{"formula": "orthorhombic GeO16Si3Sn4", "sg": "Imm2", "case": "neutral O-site vacancy (site 6 of 8), 24-atom simulation cell", "xc": "LDA", "computed largest gap near E_F [eV]": 1.347, "computed electronic gap between occupied and empty levels [eV]": 1.347}
{"formula": "orthorhombic Ge3Si2Sn", "sg": "Imm2", "case": "(0 1 0) face, 12.1 Å film with H-terminated surfaces", "xc": "PBE", "computed energy gap [eV]": 0.6}